| Formula | Space group | Case | Functional | Remark | Result |
|---|---|---|---|---|---|
| HfZrO4 | Pc | Ga on Hf's site next to Si on Hf's site, an ordered alloy, in its lowest form at each charge | DFT-HSE06 | not checked against measurements | formation enthalpy change ΔH_f of the defect (q = -1, E_F = E_VBM) at -1.5% hydrostatic volumetric strain 55 meV; formation enthalpy change ΔH_f of the defect (q = -1, E_F = E_VBM) at +1.5% hydrostatic volumetric strain -74 meV; ΔE_form (-2% biaxial strain, (001) plane, q = -1, E_F at VBM) 112 meV; ΔE_form (+2% biaxial strain, (001) plane, q = -1, E_F at VBM) -378 meV; formation energy relative to the unstrained crystal at -1% strain under [100] uniaxial stress, charge -1, Fermi energy at the valence band edge 77 meV; formation energy relative to the unstrained crystal at +1% strain under [100] uniaxial stress, charge -1, Fermi energy at the valence band edge -104 meV |
| B4 zinc oxide | - | gallium–silver defect pair (Ga_Zn–Ag_Zn), lowest-energy configuration for each charge state | DFT-HSE06 | not checked against measurements | change in defect formation energy at -1.5% volumetric strain under hydrostatic deformation, charge state 0 99 meV; change in defect formation energy at +1.5% volumetric strain under hydrostatic deformation, charge state 0 -97 meV; strain-induced shift in formation energy under -2% in-plane biaxial strain on (001), charge state q = 0 129 meV; strain-induced shift in formation energy under +2% in-plane biaxial strain on (001), charge state q = 0 -160 meV; change in defect formation energy at -1% strain under uniaxial stress along [100] for charge state 0, most favorable orientation 16 meV; change in defect formation energy at +1% strain under uniaxial stress along [100] for charge state 0, most favorable orientation -29 meV |